Calculated properties

With LDA on r²SCAN+rVV10 geometries, we obtain for a free-standing wurtzite (P6_3mc) AlN(0001) slab with 6 cation layers (2×2 cell, adsorbates: NH2⁻ (positive face) and H⁺ (negative face), coverage 1 per 33 Å² on each face) (remark: not checked against measurements; unsure, as the film's gap is nearly or fully closed in r2SCAN+rVV10; without spin, though a triplet is lower in r2SCAN+rVV10; includes the effect of the field from its faces' net charge; it may have no barrier to the lower form; only metastable) an excess energy per surface area (mean of both faces, relative to the crystal and free NH3 at 0 K) of 2.413 J/m² and an energy relative to the bulk wurtzite (P63mc) phase and free NH3 at 0 K of 418.2 meV per cation. With PBEsol on r²SCAN+rVV10 geometries, we obtain for a polar o-phase (Pca21) HfO2 (101) film with 8 layers of metal ions and vacuum on both sides (P ∥ c, 1 HF(ads) per face, 36 Å² cell) (remark: not checked against measurements; includes the effect of the field from its faces' net charge; it may have no barrier to the lower form; only metastable) an excess energy per surface area (mean of both faces, relative to the crystal and free HF at 0 K) of 0.726 J/m² and an energy relative to the bulk monoclinic (P21/c) phase and free HF at 0 K of 266.2 meV per cation.